Computed values

r2SCAN predicts that ZnInAlS4 [I-4, No. 82] has a V_zz at the S nucleus of -8.63 ×10²¹ V/m², a S-site field-gradient asymmetry parameter of 0.57, an abs(C_Q) for S of 14.5 MHz and a highest S NQR frequency of 7.62 MHz. r2SCAN+rVV10 predicts that C12H17AlK4O18 [P-1, No. 2] has a V_zz at the Al nucleus of -3.03 ×10²¹ V/m², an Al-site field-gradient asymmetry parameter of 0.37, an abs(C_Q) for Al of 10.7 MHz and a highest Al NQR frequency of 3.14 MHz.